DFT results

[r2SCAN] Cs2SiF6 (space group Fm-3m), neutral Cu interstitial, 36-atom cell: calculated largest gap near EF = 2.163 eV, calculated HOMO-LUMO energy gap ΔEHL = 1.078 eV
[rSCAN] hcp Co (space group P63/mmc), (0001) surface, 17.8 Å film: N(E) within ~0.2 eV of EF = 0.710 states/eV per atom, spin polarization near the Fermi level = -63.17 %, largest local spin magnetic moment μ_spin = 1.944 μB